Simulation summary

pentatitanium trisilicide (Ti$_{5}$Si$_{3}$) (#193), $\mathrm{Nb_{Ti}}$ (8-fold site), site fraction 1/20 / r2SCAN-L (remark: doubtful: it includes the strain energy of another functional's geometry) / substitution energy 0.25 eV
B2 DyCd, (110) slab, 5.3 Å thin film / PBEsol / mean distance to the nearest neighbour 3.117 Å / distance between the film's outermost nuclei 2.594 Å / shortest distance between two atoms 3.117 Å